* HfZrVS<sub>6</sub> (Cm, No. 8), free-standing 2D crystal, 2 layers: HSEsol (remark: doubtful) ionization energy 6.66 eV
* SnGe5Si2 (Amm2), C substituting for Si, 1 in 8: PET-MAD-S 1.6 (machine-learned potential) substitution energy 2.23 eV